Computed values

Task: estimate the r²SCAN ΔSCF on r²SCAN+rVV10 geometries result for a surface Hf atom (bonded to 7 O, and to F of the adsorbate; 4.5 Å below the adsorbate-free surface's top heavy atom) beside reacted ClF3 (split into ClF2 (on Hf) and F (on Hf)) on a-HfO2 with F coverage of 6.7 nm⁻² (coverage 0.84 × 10¹⁴ cm⁻²) (remark: its lab check passed, but had no case like this; one small patch, and a learned potential made the glass; the surface is metastable, as it has a lower form; its calibration, in a metal, may not carry over; other products may be lower; less sure for a transition metal in a compound).
Answer: BE(Hf 4f7/2) relative to E_vac of the surface prior to adsorption (single-line experimental calibration) 22.03 eV